We ran rev-vdW-DF2//r²SCAN+rVV10 on the reaction Ru(chd)(CO)3 → Ru(chd)(CO)2* + CO (Ru(chd)(CO)3 = tricarbonyl(1,3-cyclohexadiene)ruthenium) at a full inhibitor layer of bis(dimethylamino)dimethylsilane (bound by SiMe2(NMe2)2 + H* → SiC4H12N* + C2H7N; 2.1 per nm²), less one molecule per cell, on amorphous SiO₂ surface with an OH density of 4.1 nm⁻² (in-plane cell area 1.45 nm²) (remark: not checked against measurements; one patch of a glass that a learned potential made; the reference layer relaxed to a lower form; the slab has a lower form) and found that its TS energy relative to separated reactants is 1.02 eV, its transition-state energy relative to the adsorbed state is 1.65 eV, its shift of the transition-state energy by the inhibitor, inhibited less uninhibited surface, each at its best site is 0.03 eV, its ΔE_rxn (separated reactants → adsorbed products) is 0.82 eV and its overall reaction energy, separated reactants to separated products is 1.05 eV.